1. V-Cu-Ga compound V$_2$CuGa (space group P2$_1$/m): r²SCAN density of states within about 0.4 eV of the Fermi level 0.620 states/eV per atom